Simulation summary

[DFT-PBE] chalcopyrite MgGeP2: static εr = 12
[SevenNet-l3i5 (machine-learned potential)] BaSrHf2O6 (P4/mmm), +2% uniaxial strain along [001]: E_strain = 4.892 meV/atom, σ_uniaxial (tensile > 0) = 5.240 GPa